DFT results

compound  system  method  remark  shortest Al–Al distance [Å]  Al–O distance of closest approach [Å]  Al–Ti distance of closest approach [Å]  shortest O–O distance [Å]  O–Ti distance of closest approach [Å]  shortest Ti–Ti distance [Å]
amorphous Ti$_{48}$Al$_{12}$O$_{40}$ (a-Ti$_{48}$Al$_{12}$O$_{40}$)  melt-quenched  DFT-PBEsol  a learned potential made the glass  2.49  1.79  2.51  2.37  1.83  2.54